Task: estimate the DFT-PBEsol result for the TaNb2W8 (001) surface (C2/m) (13.7 Å film).
Answer: workfunction 4.0 eV

Task: estimate the DFT-r2SCAN result for the Mo2Ru4CuAl (11-20) surface (R-3m) (8.5 Å film).
Answer: workfunction 4.8 eV

Q: What does DFT-PBEsol give for a (111) film of YbIn3 (about 8 Å thick)?
A: The workfunction is 3.7 eV.

Q: What does DFT-PBEsol give for a (110) film of Sc2HfCu (about 9 Å thick (on the ordered crystal's own axes), with Mn for the outermost Cu)?
A: The workfunction is 3.5 eV.

Q: What does DFT-PBEsol give for a (010) film of In5Ge (about 8 Å thick, with Sn for the outermost In) (remark: doubtful)?
A: The workfunction is 3.8 eV.

Task: estimate the HISS result for the TiCoNi2Al2 (010) surface (Cmmm) (18.6 Å film).
Answer: workfunction 5.1 eV

Q: What does DFT-r2SCAN give for the AuCu5 (100) surface (Cmmm) (7.3 Å film) (remark: doubtful: the k-mesh, or the interpolation on it, may be too coarse)?
A: The workfunction is 4.7 eV.

Task: estimate the DFT-PBEsol result for the Zr2Co2Sn (110) surface (Cmmm) (3.7 Å film).
Answer: workfunction 3.4 eV

Task: estimate the DFT (LDA) result for the Sr3Cr2O8 (100) surface (C2) (4.3 Å film).
Answer: workfunction 2.4 eV

Q: What does DFT-r2SCAN give for the MgYSc (100) surface (P4/nmm) (8.4 Å film)?
A: The workfunction is 3.2 eV.

Task: estimate the DFT-r2SCAN result for the Zr2S3 (010) surface (C2/m) (16.1 Å film).
Answer: workfunction 4.1 eV

Task: estimate the DFT-PBEsol result for the (10-10) surface of TiPo (P63/mmc) (6.5 Å film).
Answer: workfunction 4.0 eV

Q: What does rMS-RPBEl give for the MgZrPtPd (110) surface (F-43m) (11.4 Å film)?
A: The workfunction is 3.8 eV.

Task: estimate the DFT (LDA) result for the (010) surface of Sr4Ag (Fdd2) (11.3 Å film).
Answer: workfunction 2.7 eV

Task: estimate the DFT-r2SCAN result for the (100) surface of ZrAu2 (I4/mmm) (8.9 Å film).
Answer: workfunction 4.2 eV

Q: What does DFT-HSE06 give for the BaRh2In5 (010) surface (Immm) (15.6 Å film)?
A: The workfunction is 3.6 eV.